First-principles data

compound, symmetry, system, functional, average electron effective mass [m_0], experimental value
tetragonal Ru2Si3, P-4c2, -0.75% biaxial strain in the (001) plane, DFT (PBEsol), 1.36, "unstrained Ru2Si3 (orthorhombic, Pbcn): electron mass 3.9 m_e (derived from temperature dependence of transport, Hall mobility and Seebeck)"
Ge1 Hf3 O8, "P312, #149", -, DFT (PBEsol), 0.71, -
In3 N5 Sc2, "R-3m, #166", -, DFT (PBE), 0.17, -
Ca1 O6 Sr1 Zr2, "P4/mmm, #123", -, DFT (PBEsol), 0.49, -